First-principles data

[HSE06-D3(BJ)//r²SCAN+rVV10] Si(100)-(2×1):H with one H per dimer atom, etch step (*Si)2(*SiH)Si• + CF3I(g) → (*Si)2(*SiH)SiI + CF3(g) (the dangling bond taking I from CF3I), cell area 1.18 nm² (remark: its k-points omit Γ, so the gap may be too wide): computed gap of the thin slab with its surface states (before the step) = 1.47 eV, highest occupied level of the slab (before the step, relative to vacuum) = -5.29 eV, lowest unoccupied level of the slab (before the step, relative to vacuum) = -3.82 eV, computed gap of the thin slab with its surface states (after the step, with any gaseous product gone) = 2.11 eV, highest occupied level of the slab (after the step, with any gaseous product gone, relative to vacuum) = -5.70 eV, lowest unoccupied level of the slab (after the step, with any gaseous product gone, relative to vacuum) = -3.59 eV
[HSE06-D3(BJ)//r²SCAN+rVV10] β-Si3N4(10-10) with 4.5 × 10¹⁴ NH2/cm² and 4.5 × 10¹⁴ NH/cm², etch step (*N)2SiF2 + HF(g) → (*N)SiF3 + *NH (HF breaking the Si-N back bond; once the site has reacted with 1 HF), cell area 1.32 nm²: computed gap of the thin slab with its surface states (before the step) = 4.73 eV, highest occupied level of the slab (before the step, relative to vacuum) = -5.59 eV, lowest unoccupied level of the slab (before the step, relative to vacuum) = -0.86 eV, computed gap of the thin slab with its surface states (at the transition state) = 4.90 eV, computed gap of the thin slab with its surface states (with the products adsorbed) = 4.68 eV